Relaxed structures from a DFT study of a Si dangling bond (backed by two Si and one O) near the interface of SiO2 on Si(001) (model 3)

They can include metastable forms and reference structures, such as a clean host or a free molecule. Learned potentials proposed many of the starting structures, and made any amorphous part.

A reaction's end (H7O70Si133, net moment 1 μB), relaxed in r2SCAN:
210
Lattice="10.8886 0 0 0 10.8886 0 0.5359 0.1607 30.0152" pbc="T T T"
O 2.82 8.209 0.139
O 8.34 2.718 0.225
Si 4.418 4.144 0.641
Si 1.674 7.125 0.634
Si 3.944 9.32 0.631
Si 7.277 1.57 0.784
Si 7.441 7.403 0.791
Si 9.129 9.101 0.768
Si 1.136 1.195 0.915
Si 9.42 3.779 0.887
Si 2.813 5.415 1.853
Si 2.857 0.039 1.978
Si 5.678 2.769 2.03
Si 8.325 5.543 1.964
Si 0.083 8.217 1.974
Si 5.564 8.224 1.958
Si 8.292 10.844 2.113
Si 10.83 2.604 2.305
Si 4.227 1.41 3.337
Si 1.482 4.08 3.336
Si 4.21 6.773 3.274
Si 6.974 4.178 3.384
Si 9.714 6.801 3.386
Si 1.442 9.58 3.352
Si 6.825 9.575 3.424
Si 9.547 1.239 3.616
Si 2.84 8.161 4.626
Si 2.852 2.747 4.694
Si 0.153 5.435 4.732
Si 5.551 5.479 4.711
Si 8.273 8.177 4.675
Si 5.518 0.055 4.765
Si 8.234 2.76 4.782
Si 0.138 10.844 4.832
Si 1.497 1.384 6.092
Si 6.88 1.405 6.13
Si 4.203 4.107 6.072
Si 9.664 4.082 6.095
Si 1.509 6.823 6.059
Si 6.925 6.834 6.071
Si 4.16 9.526 6.056
Si 9.618 9.49 6.114
Si 2.854 5.47 7.434
Si 8.287 5.453 7.418
Si 11.007 8.144 7.432
Si 5.55 8.195 7.419
Si 2.828 10.89 7.434
Si 8.275 10.907 7.439
Si 11.015 2.725 7.453
Si 5.537 2.761 7.463
Si 4.18 1.381 8.785
Si 9.641 1.368 8.818
Si 1.495 4.092 8.793
Si 6.934 4.105 8.804
Si 4.212 6.832 8.81
Si 9.655 6.79 8.79
Si 1.46 9.53 8.791
Si 6.899 9.558 8.796
Si 11.016 5.431 10.147
Si 8.276 8.163 10.108
Si 5.536 10.94 10.145
Si 2.854 2.738 10.163
Si 8.28 2.741 10.18
Si 5.586 5.467 10.164
Si 2.832 8.195 10.162
Si 11.005 10.885 10.167
Si 1.502 1.363 11.512
Si 6.868 1.407 11.535
Si 4.235 4.098 11.526
Si 9.667 4.095 11.538
Si 1.493 6.781 11.505
Si 6.952 6.825 11.525
Si 9.612 9.504 11.483
Si 4.18 9.597 11.514
Si 10.953 8.097 12.818
Si 5.57 8.232 12.809
Si 8.205 10.853 12.8
Si 11.047 2.717 12.858
Si 2.899 5.461 12.882
Si 8.314 5.464 12.911
Si 2.841 10.935 12.94
Si 5.555 2.784 12.975
Si 9.586 1.321 14.065
Si 1.422 9.443 14.12
Si 1.556 4.066 14.222
Si 4.272 6.902 14.199
Si 6.961 4.169 14.336
Si 9.659 6.802 14.321
Si 6.879 9.535 14.25
Si 4.195 1.421 14.374
Si 10.877 10.759 15.379
Si 8.368 2.686 15.53
Si 2.807 8.186 15.518
Si 11.097 5.403 15.586
Si 5.759 5.769 15.646
Si 8.263 8.207 15.634
Si 5.575 10.915 15.673
Si 3.043 2.987 15.752
O 1.063 0.894 16.084
Si 10.105 3.657 16.777
Si 7.259 1.161 16.926
Si 4.212 4.642 16.865
Si 1.785 6.574 16.89
Si 4 9.639 16.889
Si 9.4 9.771 16.905
Si 0.817 2.017 17.225
O 2.333 2.615 17.246
Si 6.916 7.14 17.246
O 3.008 5.62 17.43
O 8.343 10.919 17.439
H 3.096 10.568 17.625
O 5.004 4.016 18.146
H 9.713 4.031 18.149
O 6.742 2 18.233
O 1.069 7.22 18.206
O 9.985 9.009 18.241
Si 5.39 8.546 18.373
O 11.19 1.215 18.537
Si 6.305 3.417 18.881
O 7.553 4.462 18.897
O 9.555 6.45 18.962
Si 10.613 7.689 18.954
Si 7.978 6.028 19.127
O 6.008 9.827 19.229
O 4.802 7.522 19.532
Si 10.92 1.242 20.123
O 5.846 3.149 20.395
O 9.333 1.188 20.502
O 11.041 8.132 20.455
O 4.674 0.802 20.727
O 0.675 2.611 20.661
O 7.712 6.303 20.727
Si 5.665 10.416 20.704
O 0.703 10.783 20.743
O 3.261 2.965 21.029
Si 4.582 7.686 21.132
Si 4.725 2.343 21.226
O 1.599 4.982 21.381
Si 10.94 9.446 21.392
O 7.043 10.908 21.369
O 3.052 7.284 21.467
O 4.93 9.223 21.531
Si 8.602 0.264 21.626
Si 1.781 3.361 21.556
O 9.361 9.723 21.658
O 5.53 6.713 22.003
Si 7.013 6.104 22.179
Si 2.343 6.091 22.293
O 6.959 4.55 22.66
O 5.226 2.483 22.765
O 0.802 9.182 22.792
O 8.755 0.982 23.061
O 1.5 2.863 23.067
O 3.492 5.26 23.082
O 1.372 6.708 23.423
O 7.745 6.932 23.37
Si 6.193 3.474 23.608
H 1.926 3.311 23.804
Si 0.69 8.071 23.955
O 10.046 7.744 24.262
Si 8.11 1.211 24.514
O 7.208 2.558 24.474
Si 3.918 5.141 24.622
O 5.291 4.305 24.673
Si 8.616 7.2 24.705
O 7.225 10.794 24.938
O 2.685 4.31 25.294
O 4.098 6.588 25.301
O 1.378 8.616 25.297
O 9.345 1.437 25.54
O 8.788 5.802 25.531
O 7.973 8.338 25.674
O 5.462 8.843 25.734
Si 6.92 9.544 25.931
H 2.844 10.592 25.894
O 0.795 2.684 26.181
Si 4.575 7.662 26.417
Si 2.163 9.421 26.457
Si 2.075 3.574 26.59
Si 10.19 2.221 26.662
O 9.392 3.596 27.017
Si 9.024 5.179 27.005
O 3.271 8.376 27.061
O 3.251 2.637 27.19
O 5.448 4.144 27.397
O 6.976 10.154 27.439
O 5.438 6.827 27.52
O 1.119 9.933 27.59
O 5.457 1.439 27.743
O 1.704 4.707 27.682
O 10.252 5.986 27.723
O 10.402 1.18 27.895
Si 4.677 2.828 27.913
O 7.681 5.408 27.862
Si 6.096 5.467 28.104
Si 6.207 0.204 28.51
Si 0.636 5.515 28.595
Si 11.031 10.737 28.598
O 9.908 9.737 29.194
O 1.41 6.726 29.306
O 5.117 10.197 29.303
H 7.675 7.332 29.374
O 7.262 0.908 29.494
O 4.346 3.178 29.507
O 2.035 2.592 29.745
H 3.024 2.913 29.655
H 1.358 3.329 29.706
O 11.027 4.392 29.682
O 5.793 5.349 29.695
O 0.965 0.295 29.926

A reaction's end (H7O70Si133, net moment 1 μB), relaxed in r2SCAN:
210
Lattice="10.8886 0 0 0 10.8886 0 0.5359 0.1607 30.0152" pbc="T T T"
O 0.256 0.047 0.015
O 2.816 8.235 0.122
O 8.328 2.71 0.239
H 1.77 4.421 0.539
Si 1.653 7.149 0.546
Si 4.48 4.096 0.555
Si 3.944 9.341 0.606
Si 1.171 1.213 0.703
Si 9.12 9.07 0.735
Si 7.278 1.553 0.77
Si 9.415 3.814 0.817
Si 7.431 7.37 0.785
Si 2.623 5.201 1.555
Si 2.814 0.042 1.937
Si 5.562 8.217 1.937
Si 5.682 2.752 2.033
Si 8.296 5.516 1.989
Si 0.081 8.2 1.957
Si 8.306 10.827 2.092
Si 10.909 2.632 2.165
Si 4.209 1.389 3.306
Si 1.477 4.07 3.332
Si 4.23 6.802 3.287
Si 1.441 9.574 3.326
Si 6.956 4.159 3.4
Si 9.709 6.786 3.374
Si 6.833 9.57 3.407
Si 9.61 1.275 3.506
Si 2.826 8.161 4.632
Si 2.855 2.739 4.693
Si 0.16 5.434 4.735
Si 5.537 5.468 4.722
Si 8.273 8.169 4.685
Si 5.515 0.046 4.751
Si 8.271 2.735 4.758
Si 0.134 10.858 4.8
Si 1.496 1.376 6.086
Si 6.896 1.392 6.111
Si 4.196 4.098 6.082
Si 9.671 4.074 6.092
Si 1.506 6.819 6.069
Si 6.924 6.824 6.078
Si 4.163 9.523 6.057
Si 9.622 9.504 6.102
Si 8.291 5.442 7.426
Si 5.547 8.186 7.429
Si 11.006 8.152 7.435
Si 2.828 10.888 7.441
Si 8.273 10.9 7.448
Si 11.018 2.716 7.46
Si 5.551 2.752 7.459
Si 2.848 5.461 7.45
Si 4.187 1.377 8.788
Si 9.64 1.362 8.826
Si 1.491 4.083 8.807
Si 6.936 4.097 8.812
Si 4.21 6.822 8.821
Si 9.655 6.789 8.794
Si 1.461 9.527 8.801
Si 6.898 9.55 8.805
Si 8.273 8.154 10.12
Si 2.857 2.731 10.173
Si 8.28 2.734 10.191
Si 11.013 5.427 10.158
Si 5.585 5.458 10.175
Si 2.83 8.187 10.174
Si 5.534 10.932 10.155
Si 11.004 10.879 10.178
Si 1.501 1.357 11.522
Si 6.867 1.399 11.545
Si 4.234 4.091 11.539
Si 9.664 4.09 11.549
Si 1.49 6.774 11.516
Si 6.95 6.817 11.537
Si 9.611 9.497 11.494
Si 4.178 9.59 11.525
Si 10.949 8.088 12.83
Si 5.567 8.225 12.82
Si 8.203 10.845 12.813
Si 11.044 2.711 12.869
Si 2.896 5.454 12.894
Si 8.31 5.455 12.925
Si 5.554 2.776 12.987
Si 2.838 10.927 12.951
Si 9.582 1.315 14.08
Si 1.418 9.435 14.131
Si 1.551 4.06 14.232
Si 4.267 6.895 14.211
Si 9.656 6.793 14.334
Si 6.878 9.527 14.261
Si 4.193 1.414 14.383
Si 6.958 4.16 14.351
Si 10.874 10.752 15.393
Si 8.365 2.679 15.548
Si 2.8 8.178 15.529
Si 11.093 5.394 15.601
Si 8.26 8.198 15.646
Si 5.754 5.763 15.656
Si 5.572 10.906 15.681
Si 3.039 2.979 15.759
O 1.062 0.886 16.094
Si 10.106 3.645 16.793
Si 7.252 1.15 16.941
Si 4.206 4.635 16.872
Si 1.778 6.568 16.906
Si 3.994 9.634 16.894
Si 9.398 9.76 16.92
Si 0.82 2.005 17.242
O 2.334 2.607 17.252
Si 6.913 7.129 17.254
O 3.002 5.613 17.437
O 8.339 10.91 17.447
H 3.09 10.564 17.627
O 4.998 4.001 18.145
O 6.728 1.983 18.246
H 9.72 4.024 18.165
O 1.062 7.212 18.221
O 9.98 8.998 18.253
Si 5.385 8.54 18.375
O 11.198 1.202 18.552
Si 6.296 3.405 18.889
O 7.55 4.443 18.878
O 9.546 6.44 18.969
Si 10.605 7.679 18.975
Si 7.972 6.007 19.131
O 6.007 9.819 19.224
O 4.785 7.516 19.521
Si 10.924 1.226 20.142
O 5.834 3.155 20.402
O 9.334 1.168 20.503
O 11.027 8.121 20.474
O 4.68 0.8 20.713
O 0.677 2.593 20.679
O 7.693 6.262 20.724
Si 5.662 10.408 20.701
O 0.704 10.764 20.757
O 3.255 2.949 21.058
Si 4.565 7.679 21.124
Si 4.724 2.333 21.238
O 1.588 4.97 21.395
Si 10.939 9.434 21.42
O 7.044 10.884 21.365
O 3.036 7.272 21.453
O 4.912 9.217 21.517
Si 8.597 0.256 21.637
Si 1.775 3.35 21.583
O 9.362 9.718 21.686
O 5.515 6.706 21.986
Si 6.992 6.091 22.182
Si 2.341 6.082 22.299
O 6.926 4.55 22.696
O 5.245 2.447 22.769
O 0.806 9.17 22.815
O 8.736 0.996 23.058
O 1.485 2.858 23.092
O 3.498 5.254 23.076
O 7.737 6.952 23.334
O 1.389 6.705 23.439
Si 6.175 3.453 23.639
H 1.856 3.336 23.842
Si 0.694 8.057 23.98
O 10.049 7.71 24.254
Si 8.124 1.213 24.53
O 7.204 2.55 24.501
Si 3.884 5.127 24.629
O 5.233 4.249 24.69
Si 8.609 7.174 24.677
O 7.257 10.784 24.957
O 2.607 4.359 25.288
O 4.118 6.576 25.292
O 1.364 8.605 25.33
O 9.384 1.445 25.52
O 8.735 5.747 25.455
O 7.984 8.308 25.661
O 5.477 8.834 25.735
Si 6.943 9.52 25.933
H 2.842 10.571 25.926
O 0.838 2.655 26.247
Si 4.599 7.64 26.414
Si 2.169 9.398 26.491
Si 2.112 3.577 26.622
Si 10.215 2.205 26.676
Si 9.081 5.178 26.935
O 9.406 3.584 26.998
O 3.388 2.701 27.071
O 3.292 8.348 27.066
O 5.623 4.112 27.372
O 10.378 6.007 27.474
O 5.481 6.8 27.501
O 7.013 10.104 27.451
O 1.143 9.908 27.645
O 5.516 1.403 27.659
O 1.774 4.689 27.742
O 10.36 1.122 27.887
Si 4.779 2.82 27.863
O 7.792 5.476 27.865
Si 6.197 5.46 28.081
Si 6.228 0.19 28.476
Si 0.643 5.546 28.522
Si 10.994 10.694 28.609
O 9.859 9.656 29.15
O 1.375 6.814 29.213
O 5.128 10.201 29.284
O 2.074 2.237 29.39
H 7.677 7.327 29.365
O 7.261 0.899 29.485
H 2.836 2.828 29.476
O 4.498 3.128 29.452
O 10.777 4.604 29.585
O 5.878 5.344 29.677

A reaction's end (H7O70Si133, net moment 1 μB), relaxed in HSE06:
210
Lattice="10.8886 0 0 0 10.8886 0 0.5359 0.1607 30.0152" pbc="T T T"
O 2.829 8.201 0.168
O 8.34 2.72 0.255
Si 4.43 4.148 0.658
Si 1.685 7.117 0.658
Si 3.949 9.314 0.656
Si 7.279 1.57 0.804
Si 7.456 7.402 0.826
Si 9.143 9.104 0.79
Si 1.136 1.186 0.932
Si 9.424 3.774 0.913
Si 2.828 5.416 1.88
Si 2.855 0.028 2.001
Si 8.334 5.539 1.994
Si 0.092 8.213 1.993
Si 5.572 8.22 1.981
Si 5.682 2.768 2.05
Si 8.295 10.843 2.131
Si 10.833 2.595 2.328
Si 4.228 1.407 3.35
Si 1.489 4.075 3.349
Si 4.219 6.772 3.296
Si 6.976 4.176 3.403
Si 9.723 6.799 3.404
Si 1.446 9.574 3.371
Si 6.83 9.574 3.439
Si 9.548 1.233 3.635
Si 2.845 8.157 4.638
Si 2.855 2.742 4.705
Si 0.162 5.43 4.742
Si 5.555 5.476 4.726
Si 8.277 8.175 4.682
Si 5.52 0.054 4.773
Si 8.236 2.757 4.793
Si 0.141 10.838 4.844
Si 1.499 1.381 6.098
Si 6.881 1.404 6.136
Si 4.205 4.104 6.079
Si 9.668 4.08 6.099
Si 1.514 6.819 6.066
Si 6.93 6.833 6.077
Si 4.162 9.524 6.061
Si 9.619 9.486 6.12
Si 8.291 5.449 7.417
Si 2.857 5.467 7.437
Si 11.009 8.14 7.431
Si 5.552 8.193 7.419
Si 2.83 10.887 7.435
Si 8.275 10.905 7.438
Si 11.016 2.723 7.454
Si 5.538 2.758 7.465
Si 4.18 1.378 8.782
Si 9.64 1.366 8.814
Si 1.496 4.09 8.791
Si 6.935 4.103 8.799
Si 4.213 6.83 8.807
Si 9.656 6.787 8.786
Si 1.459 9.526 8.786
Si 6.9 9.557 8.792
Si 11.016 5.43 10.14
Si 8.276 8.16 10.098
Si 5.536 10.938 10.138
Si 2.854 2.735 10.154
Si 8.278 2.738 10.172
Si 5.587 5.465 10.155
Si 2.83 8.192 10.155
Si 11.004 10.882 10.157
Si 1.501 1.36 11.497
Si 6.867 1.405 11.527
Si 4.234 4.096 11.512
Si 9.664 4.094 11.524
Si 1.491 6.78 11.497
Si 6.95 6.824 11.511
Si 9.612 9.502 11.47
Si 4.177 9.596 11.501
Si 11.045 2.716 12.835
Si 10.95 8.099 12.806
Si 5.566 8.23 12.79
Si 8.204 10.847 12.786
Si 2.901 5.46 12.866
Si 8.31 5.462 12.892
Si 2.839 10.933 12.923
Si 5.55 2.782 12.961
Si 9.588 1.32 14.041
Si 1.422 9.447 14.107
Si 1.552 4.063 14.194
Si 4.27 6.901 14.181
Si 6.872 9.531 14.23
Si 6.955 4.171 14.314
Si 9.65 6.802 14.299
Si 4.189 1.418 14.356
Si 10.868 10.759 15.361
Si 8.364 2.685 15.493
Si 11.095 5.403 15.548
Si 2.808 8.185 15.498
Si 5.754 5.769 15.628
Si 8.242 8.195 15.615
Si 5.571 10.911 15.65
Si 3.028 2.984 15.727
O 1.039 0.875 16.103
Si 10.096 3.663 16.733
Si 4.202 4.638 16.836
Si 7.256 1.165 16.892
Si 1.778 6.569 16.858
Si 4.002 9.635 16.871
Si 9.381 9.763 16.868
Si 0.803 2.027 17.212
O 2.317 2.619 17.215
Si 6.905 7.134 17.239
O 3 5.617 17.395
O 8.334 10.919 17.399
H 3.095 10.564 17.598
O 5.004 4.018 18.111
H 9.688 4.056 18.094
O 6.741 2.013 18.191
O 1.051 7.21 18.167
O 9.975 8.999 18.194
Si 5.383 8.546 18.368
O 11.175 1.274 18.548
Si 6.296 3.417 18.854
O 7.541 4.463 18.89
Si 10.604 7.691 18.92
O 9.545 6.455 18.95
Si 7.974 6.025 19.122
O 5.994 9.827 19.223
O 4.798 7.528 19.529
Si 10.911 1.266 20.132
O 5.824 3.138 20.36
O 11.044 8.152 20.409
O 9.328 1.204 20.518
O 4.669 0.796 20.727
O 0.663 2.621 20.698
O 7.72 6.294 20.722
Si 5.66 10.413 20.698
O 0.695 10.796 20.722
O 3.252 2.956 21.035
Si 4.591 7.686 21.13
Si 4.719 2.339 21.212
O 1.604 4.979 21.414
Si 10.935 9.454 21.357
O 7.042 10.904 21.354
O 3.067 7.273 21.471
O 4.93 9.223 21.528
Si 8.597 0.259 21.62
Si 1.783 3.36 21.58
O 9.357 9.721 21.621
O 5.552 6.727 21.998
Si 7.028 6.107 22.177
Si 2.351 6.097 22.31
O 5.233 2.488 22.743
O 6.955 4.555 22.656
O 0.79 9.185 22.758
O 8.748 0.942 23.07
O 1.518 2.855 23.089
O 3.495 5.273 23.106
O 1.379 6.732 23.426
O 7.772 6.92 23.37
Si 6.193 3.472 23.595
H 1.936 3.308 23.824
Si 0.692 8.098 23.941
O 10.056 7.769 24.271
O 7.212 2.552 24.448
Si 8.108 1.206 24.515
Si 3.925 5.132 24.639
O 5.29 4.285 24.669
Si 8.629 7.212 24.708
O 7.217 10.805 24.966
O 2.693 4.305 25.313
O 4.12 6.572 25.321
O 1.389 8.672 25.263
O 9.343 1.453 25.533
O 8.816 5.827 25.548
O 7.969 8.35 25.665
O 5.463 8.838 25.76
Si 6.916 9.548 25.949
H 2.864 10.613 25.93
O 0.798 2.682 26.192
Si 4.572 7.656 26.433
Si 2.165 9.435 26.455
Si 2.073 3.575 26.606
Si 10.188 2.223 26.661
O 9.399 3.603 27.014
Si 9.029 5.185 27.016
O 3.255 8.368 27.048
O 3.244 2.645 27.22
O 5.445 4.14 27.414
O 5.423 6.822 27.545
O 6.965 10.158 27.456
O 1.11 9.93 27.585
O 1.687 4.706 27.69
O 5.444 1.439 27.776
O 10.244 5.98 27.764
O 10.393 1.17 27.883
Si 4.672 2.83 27.938
O 7.673 5.411 27.85
Si 6.094 5.465 28.115
Si 6.204 0.206 28.534
Si 0.634 5.506 28.622
Si 11.033 10.738 28.598
O 9.922 9.74 29.218
O 1.421 6.705 29.337
O 5.125 10.197 29.336
H 7.697 7.315 29.411
O 7.258 0.914 29.514
O 4.35 3.189 29.528
H 3.034 2.919 29.694
O 11.034 4.386 29.713
O 5.807 5.342 29.707
O 2.05 2.607 29.802
H 1.37 3.335 29.753
O 0.977 0.313 29.911

A reaction's end (H7O70Si133, net moment 1 μB), relaxed in HSE06:
210
Lattice="10.8886 0 0 0 10.8886 0 0.5359 0.1607 30.0152" pbc="T T T"
O 0.248 0.049 0.017
O 2.827 8.219 0.152
O 8.327 2.709 0.273
Si 4.484 4.101 0.572
H 1.754 4.389 0.559
Si 1.66 7.138 0.569
Si 3.947 9.331 0.629
Si 1.169 1.195 0.727
Si 7.276 1.55 0.79
Si 9.418 3.807 0.845
Si 7.447 7.365 0.815
Si 9.131 9.073 0.752
Si 2.607 5.177 1.556
Si 2.81 0.026 1.961
Si 5.682 2.751 2.049
Si 8.303 5.511 2.017
Si 0.086 8.195 1.972
Si 5.572 8.215 1.955
Si 8.307 10.824 2.107
Si 10.915 2.624 2.186
Si 4.209 1.383 3.318
Si 1.483 4.065 3.35
Si 4.246 6.809 3.316
Si 1.44 9.565 3.347
Si 6.957 4.154 3.416
Si 9.716 6.785 3.391
Si 6.838 9.567 3.421
Si 9.611 1.27 3.521
Si 2.826 8.159 4.649
Si 2.858 2.733 4.705
Si 0.165 5.431 4.746
Si 5.544 5.463 4.74
Si 8.277 8.166 4.694
Si 5.517 0.044 4.76
Si 8.273 2.731 4.768
Si 0.134 10.854 4.813
Si 1.497 1.372 6.094
Si 6.897 1.389 6.117
Si 4.198 4.094 6.091
Si 9.674 4.071 6.097
Si 1.509 6.813 6.079
Si 6.929 6.823 6.087
Si 4.166 9.522 6.065
Si 9.623 9.5 6.11
Si 8.296 5.439 7.429
Si 11.008 8.149 7.437
Si 5.55 8.184 7.431
Si 2.83 10.885 7.444
Si 5.554 2.749 7.462
Si 11.019 2.713 7.463
Si 2.851 5.457 7.455
Si 8.274 10.897 7.45
Si 4.189 1.375 8.786
Si 9.641 1.36 8.824
Si 1.492 4.08 8.806
Si 6.938 4.095 8.809
Si 4.212 6.821 8.82
Si 9.658 6.787 8.792
Si 1.462 9.525 8.798
Si 6.899 9.549 8.805
Si 8.275 8.152 10.112
Si 2.859 2.728 10.165
Si 8.28 2.731 10.186
Si 11.015 5.427 10.152
Si 5.587 5.456 10.166
Si 2.829 8.185 10.168
Si 5.536 10.931 10.15
Si 11.005 10.877 10.17
Si 1.503 1.354 11.508
Si 6.867 1.398 11.539
Si 4.235 4.09 11.525
Si 9.663 4.09 11.536
Si 1.491 6.774 11.51
Si 6.95 6.816 11.524
Si 9.613 9.495 11.482
Si 4.177 9.589 11.513
Si 11.045 2.71 12.846
Si 10.949 8.091 12.819
Si 5.565 8.223 12.802
Si 8.205 10.841 12.798
Si 2.9 5.453 12.878
Si 8.309 5.455 12.907
Si 2.838 10.926 12.936
Si 5.551 2.776 12.973
Si 9.588 1.315 14.054
Si 1.42 9.439 14.118
Si 1.55 4.057 14.207
Si 4.268 6.894 14.193
Si 6.873 9.523 14.24
Si 6.954 4.163 14.329
Si 9.649 6.794 14.313
Si 4.189 1.412 14.365
Si 10.867 10.752 15.374
Si 8.365 2.679 15.51
Si 2.805 8.177 15.51
Si 11.093 5.395 15.563
Si 5.751 5.763 15.638
Si 8.241 8.187 15.626
Si 3.027 2.976 15.737
Si 5.571 10.904 15.655
O 1.04 0.868 16.111
Si 10.1 3.652 16.75
Si 4.199 4.631 16.844
Si 7.253 1.155 16.904
Si 1.774 6.564 16.875
Si 4.002 9.631 16.875
Si 9.381 9.753 16.881
Si 0.806 2.014 17.229
O 2.32 2.608 17.223
Si 6.902 7.125 17.246
O 2.996 5.609 17.402
O 8.332 10.91 17.405
H 3.095 10.563 17.598
O 4.999 4.005 18.113
H 9.695 4.049 18.11
O 6.73 1.998 18.199
O 1.046 7.204 18.181
O 9.974 8.99 18.204
Si 5.38 8.541 18.371
O 11.181 1.257 18.561
Si 6.291 3.405 18.861
O 7.541 4.447 18.869
Si 10.6 7.683 18.94
O 9.539 6.448 18.955
Si 7.971 6.006 19.123
O 5.996 9.82 19.219
O 4.782 7.524 19.52
Si 10.917 1.252 20.149
O 5.822 3.141 20.367
O 11.034 8.144 20.427
O 9.332 1.192 20.524
O 4.673 0.795 20.713
O 0.673 2.608 20.705
O 7.702 6.258 20.717
Si 5.66 10.408 20.696
O 0.698 10.781 20.737
O 3.254 2.951 21.054
Si 4.575 7.682 21.123
Si 4.721 2.331 21.222
O 7.044 10.89 21.349
O 1.597 4.972 21.425
Si 10.935 9.445 21.384
O 3.052 7.267 21.459
O 4.919 9.219 21.517
Si 8.595 0.254 21.632
Si 1.783 3.354 21.599
O 9.358 9.718 21.642
O 5.537 6.719 21.98
Si 7.007 6.094 22.176
Si 2.35 6.092 22.316
O 5.249 2.456 22.745
O 6.925 4.554 22.686
O 0.791 9.176 22.782
O 8.736 0.951 23.072
O 1.513 2.851 23.104
O 3.502 5.27 23.099
O 7.762 6.94 23.332
O 1.397 6.733 23.442
Si 6.177 3.453 23.621
H 1.879 3.328 23.854
Si 0.693 8.085 23.966
O 10.056 7.732 24.261
Si 8.12 1.208 24.532
O 7.208 2.545 24.471
Si 3.893 5.118 24.645
O 5.238 4.237 24.682
Si 8.619 7.187 24.679
O 7.242 10.795 24.982
O 2.621 4.347 25.303
O 4.134 6.559 25.316
O 1.367 8.662 25.3
O 9.373 1.456 25.524
O 8.758 5.771 25.471
O 7.977 8.323 25.648
O 5.474 8.828 25.755
Si 6.934 9.525 25.946
H 2.854 10.595 25.957
O 0.836 2.651 26.25
Si 4.593 7.638 26.429
Si 2.166 9.415 26.488
Si 2.105 3.573 26.634
Si 10.212 2.208 26.678
Si 9.079 5.186 26.948
O 9.414 3.594 26.998
O 3.376 2.7 27.101
O 3.274 8.346 27.052
O 5.6 4.117 27.385
O 10.359 6.012 27.521
O 5.464 6.803 27.528
O 6.995 10.106 27.466
O 1.133 9.908 27.644
O 5.506 1.406 27.687
O 1.745 4.687 27.739
O 10.358 1.12 27.883
Si 4.77 2.823 27.882
O 7.772 5.471 27.854
Si 6.184 5.461 28.091
Si 6.222 0.192 28.498
Si 0.636 5.539 28.548
Si 10.989 10.694 28.612
O 1.384 6.795 29.24
O 9.862 9.656 29.166
O 5.133 10.205 29.318
O 2.109 2.224 29.437
H 7.7 7.299 29.399
O 7.257 0.903 29.503
H 2.9 2.772 29.527
O 4.502 3.133 29.471
O 10.781 4.596 29.615
O 5.88 5.34 29.688
